DFT results

We ran HSE06 on r²SCAN geometries on a Ga atom (bonded to 4 O; 3.88 Å from the defect) at an O vacancy holding one H (charge -1; as H on metal; the missing O was bonded to 3 In and 1 Zn; nearest metals Zn at 1.5 Å, Zn at 1.7 Å, Zn at 1.8 Å, Zn at 2.4 Å and Zn at 3.2 Å) in InGaZnO₄ in the amorphous state (remark: such values missed their lab check; a learned potential made the glass; metals trap two of the electrons, and in HSE06 such forms are almost never as stable as charge +1; includes a lasting rearrangement of the glass) and found that its ⁷¹Ga QCC (C_Q) is -9.7 MHz.